Calculated properties

KAgPdO2 [Cmcm, orthorhombic] by PBEsol, on the structure from HSE06, of the electrons alone → n (PBEsol) 2.477, birefringence at the GGA-PBEsol level 0.694
NaMnCl4 [R-3, rhombohedral] by PBEsol, on the structure from r2SCAN+U, of the electrons alone → n (PBEsol) 2.065, birefringence at the GGA-PBEsol level 0.003
Tl4(SeO3)(SeO4) [Cm, monoclinic] by PBEsol, on the structure from r2SCAN+rVV10, of the electrons alone → n (PBEsol) 2.179, birefringence at the GGA-PBEsol level 0.093
KCdAu3(CN)6 [P312, trigonal] by PBEsol, on the structure from r2SCAN, of the electrons alone → n (PBEsol) 1.886, birefringence at the GGA-PBEsol level 0.059